orthorhombic Sn2Ta [Fddd, no. 70], (010) face, film 4.9 angstroms in thickness; r²SCAN+SOC; work function 4.21 eV